* single aluminum adatom at an A-type step, with its square microfacet, on Co(0001): RPBE (remark: the same calculation in r2SCAN+rVV10 missed its lab check on metal adatoms) adsorption energy of the adatom attached to the step from the lower terrace, free-atom reference (negative = bound) -3.949 eV
* reaction Rh(EtCp)(cod)* → Rh(cyclo[CCH2CH2CHCHCH2CH2CH])(EtCp)* + H* on Rh(100), cod: 1,5-cyclooctadiene: harmonic transition-state theory on optB88-vdW//rev-vdW-DF2 (remark: the same calculation in rev-vdW-DF2 missed its lab check on barriers; the path may rise further; only an estimate, as no saddle converged; further bonds break past the saddle) base-10 logarithm of the reactive sticking coefficient at 300 °C 0.0
* monoclinic HfO₂, nearest-neighbor S_O–Va_O pair, O site (3 × Hf, 2.04–2.14 Å), q = -2: DFT (r2SCAN) net Bader charge of one oxygen atom located 2.8 Å from the centre of the defect -1.39 e, net Bader charge of one oxygen atom located 3.1 Å from the centre of the defect -1.30 e, net Bader charge of one oxygen atom located 3.2 Å from the centre of the defect -1.29 e, net Bader charge of one oxygen atom located 3.3 Å from the centre of the defect -1.38 e, net Bader charge of one hafnium atom located 3.6 Å from the centre of the defect 2.14 e, mean Bader charge on 2 O atoms at 3.8 Å from the defect centre -1.31 e
* the gas-phase protolysis TaF5 + CH3SH → Ta(CH3S)F4 + HF: collision-limit rate theory on r2SCAN-D4//ωB97X-D3(BJ) (remark: the same calculation in ωB97M-V missed its lab check on rates; no saddle was found, and the real rate may be far lower) upper-bound log₁₀[k∞(100 °C)/(cm³ molec⁻¹ s⁻¹)] -19.1, upper-bound log₁₀[k∞(200 °C)/(cm³ molec⁻¹ s⁻¹)] -17.1, upper-bound log₁₀[k∞(300 °C)/(cm³ molec⁻¹ s⁻¹)] -15.8, upper-bound log₁₀[k∞(400 °C)/(cm³ molec⁻¹ s⁻¹)] -14.9
* Ru substitutional for Mo at the C11b MoSi₂ (211) twin boundary, replacing the most tightly squeezed molybdenum atom, one solute atom for every 0.85 nm²: DFT (r2SCAN) (remark: not checked against measurements) segregation energy relative to a substitutional site in bulk MoSi₂ (negative = favorable segregation) -0.27 eV
* N₂ adsorbed on the Ir(100) surface: detailed balance with unit sticking on r2SCAN+rVV10//rev-vdW-DF2 (remark: the same calculation in rev-vdW-DF2 missed its lab check on binding energies) log10 k_des (s⁻¹) at 200 °C 7.2, log10 k_des (s⁻¹) at 300 °C 8.5, log10 k_des (s⁻¹) at 400 °C 9.5
* amorphous AlN, reaction Al-N + CH3OH → Al-OCH3 + H-N of one molecule with one Al-N bond, at one 1.9 Å bond picked for a low transition state, with the attacked Al bonded to 4 N, and the leaving N to 5 Al at angles of 85°, 96°, 104° and 133° to the bond: r2SCAN+rVV10 (remark: barely checked against measurements; a learned potential made the glass; other bonds change too; probably about 0.2 eV too low, to judge by coupled cluster on molecules; the search is unsure in glasses with a metal; the attacked bond doesn't fully break) ETS (vs. free gas + empty glass) 2.71 eV
* a-HfO₂ on a-In₃GaZn₂O₈, O atom (bonded to 3 Ga at 1.87 to 2.00 Å and 1 Zn at 2.29 Å; 2.5 Å from the defect's centre; 4.9 Å into the amorphous In3GaZn2O8 from the interface) at an O vacancy with added F (charge +1; 2.8 Å into the amorphous In3GaZn2O8 from the interface) in a stack: PBEsol ΔSCF on HSE06 geometries (remark: atoms' shifts narrowly missed their lab check; one small model of the interface) O 1s core-electron binding energy shift (ΔCEBE), zeroed at the interior average of the amorphous In₃GaZn₂O₈ film without the defect 1.20 eV, O 1s initial-state shift with respect to the average binding energy in the interior of the amorphous In₃GaZn₂O₈ without the defect 1.04 eV, screening contribution to the O 1s binding-energy shift with respect to the average inside the a-In₃GaZn₂O₈ without the defect 0.16 eV
* a free-standing (010) film of 2 cation layers cut from polar orthorhombic (Pca21) Hf0.5Zr0.5O2, polar axis c, Hf and Zr in alternate planes, in-plane lattice relaxed, with areas as cut, bare: one-shot HSE06 on r2SCAN+rVV10 orbitals and geometries (remark: not checked against measurements; the film left that phase as it relaxed, and what it became depends on the search) surface excess energy per unit area relative to the parent crystal, averaged over both sides 0.628 J/m², relative energy with the bulk monoclinic (P21/c) phase set to zero 586.7 meV per cation
* amorphous In-Ga-Zn-O (In:Ga:Zn = 3:1:1), O atom (neighbours Ga at 1.90 Å (which has 4 O), In at 2.09 Å (5 O), In at 2.22 Å (6 O), In at 2.43 Å (6 O); 2.0 Å from the defect) at an O vacancy (charge +2; the missing O was bonded to 2 In and 1 Ga; nearest metals Ga at 1.7 Å, In at 2.1 Å, In at 2.3 Å, In at 3.2 Å and Ga at 3.3 Å): DFT (r2SCAN) (remark: such values missed their lab check; a learned potential made the glass) ¹⁷O C_Q 2.82 MHz, EFG asymmetry parameter η 0.48
* cubic Mo₃Si (#223), Cu diffusion by exchange with a vacancy, occupying the Mo lattice site, associated with a missing Mo atom: PBEsol on r2SCAN geometries (remark: the same calculation in r2SCAN missed its lab check; an upper bound) activation energy for diffusion with a frozen-in vacancy concentration 1.70 eV
* amorphous In-Ga-Zn oxide (In:Ga:Zn = 1:1:4), Ga atom (bonded to 4 O; 3.69 Å from the defect) at an O vacancy (charge 0; the missing O was bonded to 1 In and 2 Zn; nearest metals Zn at 1.6 Å, Zn at 1.7 Å, In at 1.8 Å, Zn at 2.8 Å and In at 3.0 Å): DFT (r2SCAN) (remark: not checked against measurements; a learned potential made the glass; with the core hole its sign may differ) Ga 1s BE shift (initial state only) vs. mean Ga BE of the defect-free film -0.22 eV, initial-state ΔBE(Ga 1s) vs. the same atom without the defect -0.26 eV
* diffusion of the pair of substitutional S and a vacancy on Si sites along the coincidence interface of Si-terminated NiSi2(111) with O-terminated α-quartz SiO2(0001), lattices matched 7:4 by surface cells, in-plane rotation 19.1°, SiO₂ lattice strained to fit by 2.4% and 2.4%: DFT-PBEsol (remark: the same calculation in r2SCAN missed its lab check; an idealized interface; metastable, as the host can rebuild around the defect) segregation energy relative to the same defect in bulk NiSi₂ (negative = favourable) -1.37 eV
* tetragonal Al₂SbAs (#115), Si_Al, ordered phase of the alloy: hybrid DFT (HSE06) nearest-neighbour distance dNN of Si (neighbour: As), charge +1 2.43 angstrom, displacement of Si from the lattice site in charge state +1 0.02 angstrom
* MnCl₂ (101̄4), reaction Mn(Me2amd)* + Cl* + H(Me2amd)(g) → Mn(Me2amd)2* + HCl(g) (Me2amd = N,N'-dimethylacetamidinate) at a top Mn atom (originally bonded to 5 Cl), 1.58 nm^2 surface supercell: r2SCAN+rVV10 (remark: not checked against measurements) reaction energy ΔE for taking up the ligand 0.55 eV
* the reaction MoOCl4* → MoCl4* + O* on Mo(321) precovered with 16.2 B per nm², 1.11 nm² cell: rev-vdW-DF2 (remark: this method missed its lab check on clean surfaces' barriers; the search may have missed a lower arrangement of the layer; the barrier may be far too high, as the top wasn't joined to the reactant; no saddle, as the path falls straight to the products) Ea,app along the proposed path (gas-phase reactant as reference) -3.30 eV
* ordinary-density a-SiO₂ constructed with a bond-switching algorithm, reaction Si-O + HCl → Si-Cl + H-O of one molecule with one Si-O bond, one site chosen for a low-lying TS, d(Si–O) = 1.62 Å, ∠Si–O–Si = 122°, 4 O on the attacked Si, 2 Si on the leaving O: PBE0-D3(BJ) on r2SCAN+rVV10 geometries (remark: the same calculation in r2SCAN+rVV10 missed its lab check on reaction energies; the glass is a bond-switching model; the attacked bond doesn't fully break) net reaction energy E_rxn (reference: molecule in vacuum and empty glass matrix, negative values favorable) 0.21 eV
* outward transport of fluorine atoms at the NiAl (100) facet terminated by aluminum, 1.5 F nm⁻², initial state: lowest-energy site 2.15–4.3 Å deep, final state: lowest-energy site ≤ 2.15 Å deep: rev-vdW-DF2 (remark: not checked against measurements) overall activation barrier Ea (not ZPE-corrected) 0.11 eV, zero-point vibrational energy (ZPVE) correction to the barrier height -0.02 eV, frequency factor at 300 °C 5.6e+12 s⁻¹
* Cl interstitial in amorphous Ga₂O₃, at a site where it rests at charge -1 as a chloride ion, with Cl bonded to Ga at 2.33 Å, Fermi level at the conduction band minimum, against ½Cl2: HSE06 (relaxed in HSE06) (remark: a learned potential made the glass; not checked against measurements; one site in one model; includes a lasting rearrangement of the glass) E_f (q = -1) -1.80 eV
* cubic Au (#225), B interstitial at the (1/2)⟨110⟩ dislocation of 60° character, Burgers vector b = 1/2⟨110⟩, ξ = ⟨110⟩, glide on (111), linear defect density of 1 per 8.7 Å: DFT-PBEsol shortest interatomic distance to B at the core 2.13 angstrom, Löwdin atomic charge of B at the dislocation core -1.17 e, distance from the dislocation core center to the most stable site 3.2 angstrom, excess Voronoi volume of its most stable site in the clean dislocation core 1.4 %
* Br transfer to the surface (NbBr₅* → NbBr₄* + Br*) on the Si-terminated NbSi₂(101̄2) slab with a preadsorbed Nb layer of 16.9 atoms nm⁻², cell cross-section 1.53 nm^2: rev-vdW-DF2 (remark: this method missed its lab check on clean surfaces' barriers; the surface itself rearranges; a bond is so stretched that an adsorbate may be little more than its pieces; the layer rearranges into a lower form than its reference; an adsorbed state may be short-lived; it may split as it lands; counts from the reactant's rearranged layer; the layer is metastable; only an estimate, as no saddle converged; the top lies below the separated reactants or products) activation barrier relative to the adsorbed reactant -0.05 eV
* short-circuited Ir(111)/Hf₀.₅Zr₀.₅O₂(111)/Ir(111) capacitor with the film in the ferroelectric Pca2_1 phase, 6 cation planes thick, ordered alloy, fcc Ir strained to fit the film, abrupt single-domain model, polarization counted from cubic fluorite, with 1/2 O added for each outermost cation at its top interface, polarized away from the top interface: PBEsol on r2SCAN+rVV10 geometries (remark: not checked against measurements) change in electron barrier height at the top interface relative to the stoichiometric interface 0.67 eV
* monoclinic HfO2(001) on amorphous SiO2, O atom (bonded to 2 Hf at 1.90 to 1.99 Å with an angle of 116°; 3.6 Å from the defect's centre; 0.2 Å into the monoclinic HfO2 from the interface) at Y on Hf's site (charge -1; 0.9 Å into the monoclinic HfO2 from the interface) in a stack: r2SCAN ΔSCF on HSE06 geometries (remark: atoms' shifts narrowly missed their lab check; one small model of the interface) O 1s core-level shift relative to the mean binding energy inside the defect-free monoclinic HfO₂ -1.24 eV
* antipolar orthorhombic (Pbca) HfO2 with Ca on 3.12% of the cation sites and Ta on 6.25% of the cation sites, stress-free, one quasi-random Hf29Ta2CaO64 cell: DFT-PBEsol (remark: not checked against measurements) shortest lattice parameter of the pseudocubic cell 4.990 angstrom, bpc (apc ≤ bpc ≤ cpc) 5.048 angstrom, largest of the three pseudocubic cell lengths 5.217 angstrom
* (Ca, Sn)-codoped GaN in the rocksalt structure (25% and 25% of cation sites, respectively), relaxed lattice parameters and positions (zero stress), one Ga₂₄Ca₁₂Sn₁₂N₄₈ SQS, no configurational averaging: DFT (r2SCAN) (remark: not checked against measurements) cell parameter a 4.558 angstrom
* S-doped InAlP₂ (P4̅m2), 6.25% S_P, 1.4×10²¹ cm⁻³, ordered alloy supercell, periodic charge-neutral doping, pristine r2SCAN lattice constants, SOC not included: TASK on r2SCAN geometries (remark: not checked against measurements) change in VBM energy due to doping, with the host atom cores as reference -0.114 eV, Bloch character retained by the valence band edge 94 %, VBM weight on S 1.8 %, doping-induced conduction band edge shift (aligned at the host cores) -0.107 eV, unfolded spectral weight of the conduction band minimum 91 %, sulfur character of the conduction band edge 4.5 %
* polar orthorhombic (Pca21) Hf0.5Zr0.5O2 with Y on 12.5% of the cation sites and F on 6.25% of the anion sites, stress-free, one quasi-random Hf14Zr14Y4O60F4 cell, lowest unconstrained path found for polarization reversal in 32 formula units: r2SCAN+rVV10 (remark: not checked against measurements) activation barrier for ferroelectric switching 40.8 meV per formula unit
* 4H-SiC (#186), nearest-neighbor C_Si–C_Si pair, lowest-energy configuration for each charge state: DFT (r2SCAN) (remark: the pair may not be bound; not checked against measurements) algebraically smallest eigenvalue of Pij, the elastic dipole tensor, in the 0 charge state (positive if the crystal expands) -28.2 eV, median of the three elastic dipole tensor eigenvalues for the defect with charge 0 (positive when the crystal tends to expand) -27.2 eV, highest principal component of the elastic dipole tensor, P_max (charge state 0, positive for expansion of the host) -26.2 eV
* reaction of Hf(NH₂)Cl₃ with NH₃ to form Hf(NH₂)₂Cl₂ and HCl in the gas phase: transition-state theory with Eckart tunneling on ωB97M-V//ωB97X-D3(BJ) (remark: this method missed its lab check on rates) log10 of the bimolecular rate constant in cm³/(molecule·s) at 100 °C (high-pressure limit) -24.5, log10 of the bimolecular rate constant in cm³/(molecule·s) at 200 °C (high-pressure limit) -22.1, log10 of the bimolecular rate constant in cm³/(molecule·s) at 300 °C (high-pressure limit) -20.5, log10 of the bimolecular rate constant in cm³/(molecule·s) at 400 °C (high-pressure limit) -19.4
* scandium and tungsten co-doped HfO₂, monoclinic P21/c polymorph, 12.5% and 6.25% of cation sites respectively, relaxed lattice parameters and positions (zero stress), one Hf₂₆Sc₄W₂O₆₄ SQS, no configurational averaging: r2SCAN+rVV10 mean strain-clamped static permittivity, electronic plus ionic 18.5, lowest principal static κ at fixed strain 14.9, middle principal static relative permittivity at fixed strain 19.2, largest principal static εr at constant strain 21.2
* tetragonal rutile SnO₂, Cd_Sn, charge -1, spin 1/2, about C2h symmetry, nucleus: Cd with 6 O at 2.15 to 2.23 Å, part of the defect, 2.15 Å from the atom with the most spin: r2SCAN on HSE06 geometries (remark: the isotropic part lacks core polarization) ¹¹¹Cd isotropic hyperfine coupling constant 315 MHz, ¹¹¹Cd dipolar hyperfine constant A_dip (A∥ = A_iso + 2A_dip) -64.9 MHz
* the aqueous cleavage of the Si-C bond of Si(OH)3-CH3 (a cluster model of a low-k organosilicate) by HF2⁻, 6 further explicit waters, etchant at 1 mol/L, associative path: r2SCAN-D4/SMD//B3LYP-D4 (remark: this method missed its lab check) free energy of the pre-reaction complex with respect to the isolated reactants at 25 °C 2.3 kJ/mol, ΔG‡(TS1) vs. separated reactants (Si–F formation, 25 °C) 64.7 kJ/mol, free energy of the adduct intermediate relative to the isolated reactants at 25 °C 43.9 kJ/mol, relative free energy of TS2 at 25 °C (Si-C cleavage and H transfer, separated reactants taken as zero) 139.0 kJ/mol, free energy of the product complex with respect to the isolated reactants at 25 °C -97.1 kJ/mol